SrMgAg2 (Pna21, #33), spin-orbit: if heavy / phonons alone in r2SCAN, at 300 K / phonon-limited electrical resistivity at room temperature (r2SCAN, including any spin-orbit correction): 22.07 μΩ·cm / electron MFP at room temperature (r²SCAN, incl. SOC correction if any): 8.6 nm
Nb3Rh7 (Cmmm), spin-orbit: if heavy / phonons alone in r2SCAN, at 300 K / phonon-limited electrical resistivity at room temperature (r2SCAN, including any spin-orbit correction): 19.31 μΩ·cm / electron MFP at room temperature (r²SCAN, incl. SOC correction if any): 9.1 nm